compound, space group, method, V/N [A^3/atom]
MgAl₂Se₄, R3̄m, DFT (LDA), 23